First-principles data

With r2SCAN, we obtain for Cu₂InGaSe₄(102) (I-4) a surface energy per unit area of 0.47 J m-2.

With r2SCAN, we obtain for Zr₃AlO(010) (Cmcm) a surface energy per unit area of 1.59 J m-2.

Calculations on CoGe₂(111) (Cmce) (NSP calculation) with r2SCAN yield a surface energy per unit area of 1.19 J m-2.

Calculations on the (11-20) surface of LaTaSi3 (P63/mmc) with r2SCAN yield a surface energy per unit area of 1.55 J m-2.

With r2SCAN+rVV10, we obtain for TaHSe(0001) (P-3m1) a surface energy per unit area of 0.19 J m-2.

With r2SCAN, we obtain for the (10-13) surface of Ti2Cr3Si (P63/mmc) (no spin) a surface energy per unit area of 2.83 J m-2.

With r2SCAN, we obtain for CuHg₂BSe₄(110) (I-4) a surface energy per unit area of 0.28 J m-2.

With r2SCAN, we obtain for L12 VRh₃(221) a surface energy per unit area of 2.70 J m-2.